Simulation summary

At the r2SCAN meta-GGA level, orthorhombic SnSiN$_2$ [Ima2] (under 20 GPa pressure) shows an a-axis length of 5.291 Å, a unit-cell edge length b of 7.211 Å, a unit-cell edge length c of 4.736 Å, a density of 6.426 g/cm^3, an average distance from each atom to its closest neighbor of 1.833 Å and a d$_{min}$(N–first shell) of 1.692 Å. At the DFT (PBEsol) level, Ti3TaRu3Co [P4mm] shows a density of electronic states g(E) within roughly 0.2 eV on either side of the Fermi level of 0.574 states/eV per atom, a spin polarization near E$_F$ of 17.13 %, a max. atomic spin moment m$_s$ of 1.131 Bohr magnetons, a MAE per atom (> 0 for easy axis) of -0.022 meV atom⁻¹, a magnetocrystalline anisotropy constant K (K > 0 for an easy axis) of -0.250 MJ/m³ and a μ$_{orb}$ of the most magnetic element of 0.077 Bohr magnetons. At the HSE06 hybrid DFT level, rhombohedral Pd$_3$PtTe$_6$ [R3m] shows a calculated energy gap of 0.00 eV. According to MEAM (force field), rhombohedral Mn$_2$Fe$_3$Ni$_3$ [R$\bar{3}$m] has a V/N of 11.7 Å³ per atom.